the RPA on a reaction (on r2SCAN's orbitals) gives Zr2Co2In (space group P4/mbm) (reaction: uptake_O2) an exothermicity of O₂ uptake (RPA) of 10.46 eV per molecule.